Computed values

crystal & symmetry & system & theory & remark & result & measured \\
\hline
tetragonal ZnFeMn6N2 & P4/mmm & - & r²SCAN & the magnetic order is undecided & largest atomic moment 3.09 μB; magnetisation 1.59 T; size of the spin polarisation at Fermi level 13 %; lead of parallel spins over the best other order -13 meV per magnetic atom & - \\
orthorhombic BeO2H2 & P212121 & - & r²SCAN+rVV10 & - & magnetic moment 0.00 μB/atom & - \\
hexagonal GaAuMg & P-62m & - & r²SCAN & - & formation energy -0.45 eV/atom & - \\
tetragonal Be2BaN2 & I4/mcm & - & r²SCAN & - & shear modulus 64 GPa; Young's modulus 159 GPa & - \\
tetragonal CdSiSb2 & I-42d & - & HSE06+D3 & - & formation energy 0.08 eV/atom & - \\
WRu2Zn & Fm-3m & (110) surface & r²SCAN & - & work function 4.83 eV & - \\
triclinic YLi2S3 & P-1 & - & r²SCAN & - & density 2.78 g/cm³; cohesive energy 4.39 eV/atom & - \\
clinoenstatite-type MgGeO3 & - & - & r²SCAN & - & formation energy -2.35 eV/atom & MgGeO3 (phase not stated): formation enthalpy = -1208.3 kJ/mol (298 K) \\